Simulation summary

With DFT-r2SCAN, we obtain for orthorhombic Sr2TbCu2GaO7 in Ima2, No. 46 a dNN(Ga–O) of 1.83 Å, a dNN(Cu–O) of 1.92 Å, a dNN(Tb–O) of 2.38 Å and a dNN(Sr–O) of 2.46 Å.
Calculations on monoclinic Tm4O4(BO3)Cl in P21/c, No. 14 with DFT-r2SCAN yield a bulk modulus of 122 GPa.
Calculations on Sr3Ag2Ge4 in C2/m with DFT-r2SCAN yield a C44 of 35.1 GPa, a C55 of 36.2 GPa, a C66 of 33.4 GPa, a C15 of -9.7 GPa, a C25 of -12.2 GPa and a C35 of -14.0 GPa.
Calculations on Ag2FeGeSe4 in Pmn21 with DFT-r2SCAN yield a me* along c of 0.42 m_e, an electron effective mass along [100] of 0.52 m_e and an electron m* (∥ b) of 0.56 m_e.
With DFT-r2SCAN, we obtain for tetragonal Ag2CuInSe4 in I-42m, No. 121 a n(In 5p) per atom summed over filled states of 1.6, a n(Se 4p) per atom summed over filled states of 4.6 and an occupied Se 4p band centre relative to EF of -2.98 eV.
With DFT-r2SCAN, we obtain for orthorhombic MnAl2 in Pnma, No. 62 an absorptive part of the interband relative permittivity at 3 eV of 20 and an absorptive part of the interband relative permittivity at 5 eV of 12.
With DFT-r2SCAN, we obtain for rhombohedral Sc3MgCu4 in R-3m, No. 166 a Sc 3d PDOS at EF (states/eV/Sc atom) of 0.81 and a Cu 3d PDOS at EF (states/eV/Cu atom) of 0.093.
Calculations on tetragonal Fr3Mg2H7 in I4/mmm, No. 139 with DFT-r2SCAN yield an E_f of -0.2 eV per atom.
With r2SCAN+rVV10, we obtain for monoclinic Cs2Cu2PaS4 in C2/m, No. 12 a dNN(Cu–S) of 2.32 Å, a dNN(Pa–S) of 2.71 Å and a dNN(Cs–S) of 3.42 Å.
Calculations on rhombohedral Cs3Tl3VI8 in R-3m, No. 166 with r2SCAN+U+rVV10 yield a net magnetic moment μ of 0.0 Bohr magnetons per atom.
With DFT-r2SCAN, we obtain for MgCo4Si6 in I-42m an avg. Im ε_inter for λ from 800 to 2500 nm of 17.
With DFT-r2SCAN, we obtain for tetragonal Ca2PtZn3Ga4 in P-4m2, No. 115 a n(Pt 5d) per atom summed over filled states of 9.1, an occupied Pt 5d band centre relative to EF of -3.49 eV, a n(Zn 3d) per atom summed over filled states of 9.9, an occupied Zn 3d band centre relative to EF of -7.67 eV, a n(Ga 4s) per atom summed over filled states of 1.4 and an occupied Ga 4s band centre relative to EF of -6.51 eV.